First-principles data

With DFT (LDA), we obtain for Pt₃IrW₄ (Fmm2, #42) (+1.6% uniaxial strain along [010]) an average DOS within approximately ±0.2 eV of the Fermi level of 0.605 states/eV per atom.
Calculations on AlIn₃N₃As (P3m1, #156) with MS2 yield an average DOS within approximately ±0.2 eV of the Fermi level of 0.153 states/eV per atom.
Calculations on NiCo₂Fe (I4̄m2, #119) (-0.8% biaxial strain in the (001) plane) with hybrid DFT (HSE06) yield an average DOS within approximately ±0.2 eV of the Fermi level of 0.328 states/eV per atom, a spin polarisation near the Fermi level of -42.07 % and a maximum spin magnetic moment on a single atom of 3.225 Bohr magnetons.
With LDA (VWN), we obtain for ZrVS₂Se₂ (P3̄m1, #164) (at 2 GPa) (remark: doubtful: the average over energy may be far from the value at the Fermi level itself, and can even change the other way) an average DOS within approximately ±0.2 eV of the Fermi level of 0.418 states/eV per atom and a spin polarisation near the Fermi level of 15.82 %.
With HISS, we obtain for Ni₂PdPtFe₆ (P4mm, #99) (-4.5% biaxial strain in the (001) plane) (remark: doubtful: the run may have ended in a false, metastable or unconverged electronic or spin state) an average DOS within approximately ±0.2 eV of the Fermi level of 0.331 states/eV per atom and a spin polarisation near the Fermi level of -40.83 %.
Calculations on Cu6In2SnSb (Pmm2) (on the lattice of Ni6In2SnSb) with DFT (r2SCAN) yield an average DOS within approximately ±0.2 eV of the Fermi level of 0.269 states/eV per atom.
Calculations on AlB2-type TaB₂ (P6/mmm, #191) (+3.6% uniaxial strain along [11-20], other dimensions held) with MS2 yield an average DOS within approximately ±0.2 eV of the Fermi level of 0.341 states/eV per atom, an average electron speed at the Fermi level of 8.594 10⁵ m/s, an E_strain of 21.73 meV per atom and an axial stress under uniaxial loading (tensile positive) of 20.19 GPa.
With DFT-PBEsol, we obtain for Nb2CoCu (I4/mmm) an average DOS within approximately ±0.2 eV of the Fermi level of 0.892 states/eV per atom, a Voigt–Reuss–Hill shear modulus of 47.13 GPa, a Hill-averaged Young's modulus of 130.9 GPa, a second-order elastic constant C11 of 227.4 GPa, a second-order elastic constant C12 of 216.3 GPa and a second-order elastic constant C13 of 153.8 GPa.
Calculations on AlMo₂Ti₃ (P4/mmm, #123) (at 12 GPa) with r2SCAN+SOC yield an average DOS within approximately ±0.2 eV of the Fermi level of 0.941 states/eV per atom.
With DFT (r2SCAN), we obtain for Hg₃Mn₂Se₂Te₃ (C2/m, #12) an average DOS within approximately ±0.2 eV of the Fermi level of 0.308 states/eV per atom, a spin polarisation near the Fermi level of 32.62 % and a maximum spin magnetic moment on a single atom of 3.634 Bohr magnetons.
With DFT-PBEsol, we obtain for Ga3Al2N4Sb (Cm) an average DOS within approximately ±0.2 eV of the Fermi level of 0.165 states/eV per atom.
With r2SCAN+SOC, we obtain for Zn₂MgBa (R3m, #160) (-1% uniaxial strain along [0001]) an average DOS within approximately ±0.2 eV of the Fermi level of 0.693 states/eV per atom, an average electron speed at the Fermi level of 4.083 10⁵ m/s, an E_strain of 0.402 meV per atom and an axial stress under uniaxial loading (tensile positive) of -0.479 GPa.